the gas-phase dissociative electron attachment e⁻ + TeOCl2 → TeOCl + Cl⁻ was studied in B2GP-PLYP-D3(BJ)//ωB97X-D3(BJ) (remark: not checked against measurements), where its thermochemical threshold at 0 K equals -0.89 eV.